## orthorhombic MoNi3 (space group Pmmm)
LDA results
mean density of states in a window of roughly ±0.2 eV centred on EF: 1.051 states/eV per atom
mean Fermi speed: 2.902 10⁵ m/s

## rhombohedral Li2BaMg2Si2 (space group R-3m)
r2SCAN results
mean density of states in a window of roughly ±0.2 eV centred on EF: 0.070 states/eV per atom

## NiN (space group F-43m), on the lattice of MnN
LDA (VWN) results
mean density of states in a window of roughly ±0.2 eV centred on EF: 0.861 states/eV per atom
mean Fermi speed: 5.013 10⁵ m/s
highest spin magnetic moment among all atomic sites: 0.000 μ_B

## hexagonal Mg2Al (space group P63/mmc)
PBEsol+D3 results
mean density of states in a window of roughly ±0.2 eV centred on EF: 0.418 states/eV per atom

## LiPtGa (space group P63/mmc), on the lattice of ZrPtGa
LDA results
mean density of states in a window of roughly ±0.2 eV centred on EF: 0.347 states/eV per atom

## trigonal Nb4CSb2P (space group P-3m1), lattice parameters set to Zr4CSb2P values
LAK results
mean density of states in a window of roughly ±0.2 eV centred on EF: 0.516 states/eV per atom

## monoclinic V5Pt (space group C2/m)
HSE06 results
remark: doubtful: the k-mesh, or the interpolation on it, may be too coarse
mean density of states in a window of roughly ±0.2 eV centred on EF: 0.463 states/eV per atom

## monoclinic FeCr2S4 (space group C2/m), -1.6% biaxial strain parallel to (001)
optB88-vdW results
mean density of states in a window of roughly ±0.2 eV centred on EF: 0.695 states/eV per atom

## trigonal ordered Ba0.5Ca0.5CuGa (space group P-3m1)
HSE06 results
mean density of states in a window of roughly ±0.2 eV centred on EF: 0.670 states/eV per atom

## orthorhombic Mn2Fe3 (space group Fmmm)
r2SCAN results
mean density of states in a window of roughly ±0.2 eV centred on EF: 0.994 states/eV per atom
spin polarization near the Fermi level: 27.93 %
highest spin magnetic moment among all atomic sites: 2.732 μ_B

## cubic SrAlF6 (space group Fm-3m)
mBEEF results
mean density of states in a window of roughly ±0.2 eV centred on EF: 1.708 states/eV per atom

## cubic Laves phase CaRh2
LDA results
mean density of states in a window of roughly ±0.2 eV centred on EF: 1.070 states/eV per atom

## BaMgAg2In2 (space group P-3m1)
WC results
mean density of states in a window of roughly ±0.2 eV centred on EF: 0.517 states/eV per atom

## tetragonal Ag4NiAu (space group P4/mmm)
PBEsol results
mean density of states in a window of roughly ±0.2 eV centred on EF: 0.457 states/eV per atom
isotropic shear modulus μ (Hill approximation): 39.44 GPa
polycrystalline Young's modulus (Hill): 108.2 GPa
C11: 195.4 GPa
C12: 99.78 GPa
C13: 129.2 GPa

## tetragonal WRuNi2 (space group I-4m2)
r²SCAN+rVV10 results
mean density of states in a window of roughly ±0.2 eV centred on EF: 0.785 states/eV per atom
mean Fermi speed: 3.045 10⁵ m/s
orientationally averaged unscreened plasma frequency: 4.538 eV
unscreened plasma energy in the basal plane: 4.285 eV
Drude ħω_p (c-axis component): 5.006 eV
ρ × λ (directional average): 10.04 10⁻¹⁶ Ω m²

## tetragonal NiGe (space group P4/nmm)
OFR2 results
mean density of states in a window of roughly ±0.2 eV centred on EF: 0.312 states/eV per atom
mean Fermi speed: 5.794 10⁵ m/s

## tetragonal ZrCu5Ga (space group P4/mmm)
r2SCAN results
mean density of states in a window of roughly ±0.2 eV centred on EF: 0.376 states/eV per atom

## tetragonal HfNbInAl (space group P4mm)
HSE06 results
mean density of states in a window of roughly ±0.2 eV centred on EF: 0.347 states/eV per atom
mean Fermi speed: 5.076 10⁵ m/s
isotropic shear modulus μ (Hill approximation): 68.83 GPa
polycrystalline Young's modulus (Hill): 174.8 GPa
C11: 254.3 GPa
C12: 57.43 GPa

## tetragonal CuHf2P3 (space group P-4m2)
WC results
mean density of states in a window of roughly ±0.2 eV centred on EF: 0.343 states/eV per atom

## Sr2InO4 (space group I4/mmm)
TPSS results
mean density of states in a window of roughly ±0.2 eV centred on EF: 1.015 states/eV per atom

## BaCuSn3 (space group I4mm), +1% biaxial strain in the (100) plane, other dimensions held
r2SCAN results
mean density of states in a window of roughly ±0.2 eV centred on EF: 0.247 states/eV per atom
energy relative to the unstrained structure: 1.914 meV atom⁻¹
mean in-plane stress (negative in compression): 1.091 GPa

## Al2In2PAs3 (space group C2/m)
LDA results
mean density of states in a window of roughly ±0.2 eV centred on EF: 0.427 states/eV per atom

## trigonal SnWSSe3 (space group P3m1)
rev-vdW-DF2 results
mean density of states in a window of roughly ±0.2 eV centred on EF: 0.267 states/eV per atom

## orthorhombic HfTaTi2N4 (space group Pmm2)
LDA (VWN) results
mean density of states in a window of roughly ±0.2 eV centred on EF: 0.435 states/eV per atom